Calculated properties

crystal  system  method  remark  result
step from cyclo[CH(O)CHCHCHCHCH]* and O* (initial state) to cyclo[CCHCH(O)CHCHCH]* and OH* (final state) on the Ru(0001) facet  -  harmonic transition-state theory on optB88-vdW//rev-vdW-DF2  the same calculation in rev-vdW-DF2 missed its lab check on barriers  200 °C forward rate constant per site at unit coverages, log10(k/s⁻¹) -5.1; 300 °C forward rate constant per site at unit coverages, log10(k/s⁻¹) -1.9; 400 °C forward rate constant per site at unit coverages, log10(k/s⁻¹) 0.3; base-10 logarithm of the per-site reverse rate constant in s⁻¹ at 300 °C and unit coverages 6.7
elementary step Si2H6* → SiH3SiH2* + H* on Si-covered Mo(110) with 10.7 preadsorbed Si atoms per nm²  in-plane cell area 1.12 nm²  harmonic transition-state theory on RPBE//rev-vdW-DF2  the reactant is unbound in this method, so this means little  lg(k_fwd/s⁻¹) at 200 °C 9.6; lg(k_fwd/s⁻¹) at 300 °C 10.0; lg(k_fwd/s⁻¹) at 400 °C 10.3
the reaction CH2NC* → CH2* + CN* on Al/Co-terminated CoAl(110)  -  harmonic transition-state theory on RPBE//rev-vdW-DF2  the program warned about an electronic state; the barrier may be far too high, as the path may not begin at the reactant's lowest pose  lg(k_fwd/s⁻¹) at 200 °C 3.6; lg(k_fwd/s⁻¹) at 300 °C 5.1; lg(k_fwd/s⁻¹) at 400 °C 6.2; base-10 logarithm of the per-site reverse rate constant in s⁻¹ at 300 °C and unit coverages 3.7
the reaction CHCHCHCHCHO* + O* → CHCHCHCCHO* + OH* on Ir(111)  -  harmonic transition-state theory on RPBE//rev-vdW-DF2  -  200 °C forward rate constant per site at unit coverages, log10(k/s⁻¹) 2.5; 300 °C forward rate constant per site at unit coverages, log10(k/s⁻¹) 4.5; 400 °C forward rate constant per site at unit coverages, log10(k/s⁻¹) 5.9; base-10 logarithm of the per-site reverse rate constant in s⁻¹ at 300 °C and unit coverages 3.0